Compound  Space group  System  Theory  Remark  Result
Ca5SnTe6  C2/m  electrons  r2SCAN + spin-orbit coupling  -  (S²σ/τ)_max at T = 300 K 11 ×10¹⁰ W/(m K² s); (S²σ/τ)_max at T = 600 K 28 ×10¹⁰ W/(m K² s); (S²σ/τ)_max at T = 900 K 46 ×10¹⁰ W/(m K² s)
ordered AgInTe1.5S0.5  No. 5  -  r2SCAN+rVV10 and r2SCAN  signs depend on the cell's orientation  piezo constant e14 -0.01 C/m2; piezo constant e16 -0.12 C/m2; piezo constant e21 -0.05 C/m2; piezo constant e22 0.06 C/m2; piezo constant e23 0.26 C/m2; piezo constant e25 0.09 C/m2